Computed values

[r2SCAN on HSE06 geometries] monoclinic zirconium oxide (space group P21/c, #14), selenium substituting for oxygen (Se_{O}), charge +3, spin 1/2, on the O site with 3 Zr at a mean 2.09 Å, about C1 symmetry, nucleus: Zr with 6 O at 2.03 to 2.33 Å and 1 Se at 2.98 Å, 2.98 Å from the atom with the most spin (remark: this charge is never the stable one): quadrupole coupling eQVzz/h of ⁹¹Zr = -54.7 MHz, net spin on the atom (in its Voronoi cell) = 0.045 electrons